α-cristobalite SiO2(101) with 4.9 single silanols per nm², band of the torsion of SH bonded to Mo (mixed with the Mo-S stretch of SH bonded to Mo; one mode per cell) at the reacting site after the step O-MoOCl3* + H2S → O-MoOCl2(SH)* + HCl (earlier: MoOCl4 binds at O-H and loses Cl as HCl), 1.6 nm² cell by GGA-PBEsol (remark: not checked against measurements; the product may have lower forms; less sure, as it couples to atoms that were held) -> out-of-plane IR intensity per cell 0.0 km/mol